formula, method, remark, result
Sr3Pd/amorphous Al2O3 stack, DFT (r2SCAN), a learned potential made the glass; this method failed a lab check: effective work function on HfO₂, effective work function 3.21 eV
"CoSn (0001) [P6/mmm]/YOF (0001) [R-3m] interface, fit 2", r2SCAN+rVV10 with HSE06 band edges, this method failed a lab check: a barrier's change between two metals on one substrate, electron barrier 3.33 eV; hole barrier 3.33 eV
ZnTe (110) [F-43m] covered by AgAlTe2 (110) [I-42d], r2SCAN+rVV10 with HSE06 band edges, -, valence offset (film less substrate) -0.0142 eV; conduction offset (film less substrate) -0.0860 eV
"GaAs (100) [F-43m] covered by AgCl (100) [Fm-3m], fit 2", r2SCAN+rVV10 with HSE06 band edges, -, valence offset (film less substrate) -2.09 eV; conduction offset (film less substrate) -1.04 eV
"Cu2WS4 (001) [I-42m] covered by Ga2AsP (100) [P-4m2] [zincblende (110)], fit 2", r2SCAN+rVV10 with HSE06 band edges, -, valence offset (film less substrate) 1.36 eV; conduction offset (film less substrate) 0.814 eV
ScPt (110) [Pm-3m]/Cu (111) [Fm-3m] interface, r2SCAN+rVV10, -, work of separation 2.83 J/m²; shortest distance across 2.49 Å; contact potential -1.23 eV
CuAl2 (101) [I4/mcm]/Cu2CdSnTe4 (103) [I-42m] interface, r2SCAN+rVV10 with HSE06 band edges, this method failed a lab check: a barrier's change between two metals on one substrate, electron barrier 0.218 eV; hole barrier 0.294 eV
CuTe (001) [Pmmn]/CaGeN2 (001) [I-42d] interface, r2SCAN+rVV10, -, shortest distance across 2.05 Å; interface dipole 0.951 eV
Al (100) [Fm-3m]/PbS (100) [Fm-3m] interface, r2SCAN+rVV10, this method failed a lab check: work of separation, work of separation 0.692 J/m²
"Si (110) [Fd-3m] covered by Y6WO12 (01-12) [R-3], fit 2", r2SCAN+rVV10 with HSE06 band edges, -, valence offset (film less substrate) -2.45 eV; conduction offset (film less substrate) 0.850 eV
WSe2 (0001) [P63/mmc] covered by SnF4 (001) [I4/mmm], r2SCAN+rVV10 with HSE06 band edges, -, valence offset (film less substrate) -5.78 eV; conduction offset (film less substrate) -1.65 eV
Cu (001) deposited on Hf-ended SrHfO3 (101), r2SCAN+rVV10, -, spacing 2.13 Å
P4/mmm NbRu(101) on F-43m ErAuSn(100), r2SCAN+rVV10, -, shortest distance across 2.58 Å; interface dipole 0.459 eV
Pnma BaSi2O5(100) on R-3c Al2O3(01-12), r2SCAN+rVV10 with HSE06 band edges, -, valence offset (film less substrate) -1.17 eV; conduction offset (film less substrate) -2.68 eV
AlF3 (01-12) [R-3c]/NiWO4 (010) [P2/c] interface, r2SCAN+rVV10, -, work of separation 0.694 J/m²; shortest distance across 2.01 Å; interface dipole 0.168 eV
R-3m NaScO2(10-14) on Fm-3m SrO(100), r2SCAN+rVV10, -, work of separation 0.493 J/m²; shortest distance across 2.18 Å; interface dipole 0.649 eV